When LaCrCl$_{2}$F$_{4}$ (I4/mmm, tetragonal) (biaxial ε$_{∥}$ = -1%, (001) plane) is calculated with HSE06, the magnetic moment is 0.4 μ_B/atom.

We ran PBEsol on MnNi$_{5}$Ga$_{4}$ (P4/mmm, tetragonal) and found that its magnetic moment is 0.4 μ_B/atom.